Recoil-free γ-ray resonance absorption by gold-197 in AuIrS2O8 (C2/m) was studied in r2SCAN meta-GGA, where its ΔEQ(Au) equals -2.26 mm/s, its electric field gradient Vzz at Au equals -20.9 ×10²¹ V/m² and its asymmetry parameter η of the Au EFG tensor equals 0.35.